According to GGA-PBEsol, HfGeO4 (P-4m2) has a density of 8.401 g/cm^3, an average distance from each atom to its closest neighbor of 1.941 Å, a cell length a of 3.419 Å, a cell length c of 5.328 Å and a ⟨d⟩ from the Ge site to its 4 NNs of 1.915 Å. According to r²SCAN, ZnN4H8Br2 (C2/m) (-1% equibiaxial strain in (001)) has a cell length a of 9.216 Å, a b-axis lattice constant of 8.175 Å, a cell length c of 4.193 Å, a density of 3.150 g/cm^3, an average distance from each atom to its closest neighbor of 1.300 Å and a smallest first-neighbour distance of bromine of 2.529 Å. At the LDA level, TiBi2AlO6 (R-3) (-1.2% equibiaxial strain in (0001)) shows a calculated E_gap of 0.00 eV. At the GGA-PBE level, La4AgHgCu2Sb8 (I-42m) (-3% strain along the [001] axis, no transverse cell relaxation) shows an average distance from each atom to its closest neighbor of 3.012 Å, a smallest first-neighbour distance of copper of 2.833 Å and a largest Cu–ligand distance in the first coordination shell of 3.469 Å. According to PET-OMat-S (machine-learned potential), ZrTiNi2Si4 (Pm) has a frequency of the lowest Γ-point optical mode (negative values denote imaginary frequencies) of 117.0 cm⁻¹. Experiment gives unstrained CdGa2Se4 (defect chalcopyrite, I-4) a = 5.743, c = 10.73 Å (298 K) and a density of 5.32 g/cm³. At the GGA-PBE level, defect chalcopyrite CdGa2Se4 (-1% equibiaxial strain in (001)) shows a cell length a of 5.810 Å, a cell length c of 11.10 Å, a density of 5.032 g/cm^3, an average distance from each atom to its closest neighbor of 2.486 Å, a smallest first-neighbour distance of cadmium of 2.678 Å and a largest Cd–ligand distance in the first coordination shell of 2.678 Å. At the GGA-PBEsol level, InAlN2 (P3m1) (+3% uniaxial strain along [0001], other dimensions held) shows a strain energy E_s of 10.62 meV/atom and a uniaxial stress σ (positive in tension) of 9.059 GPa. According to GGA-PBE, ZnTiCS (R3m) has an elastic stiffness constant C33 of 101.3 GPa, an elastic stiffness constant C44 of 17.66 GPa and a harmonic mean of the directional hole effective masses of 1.040 m0.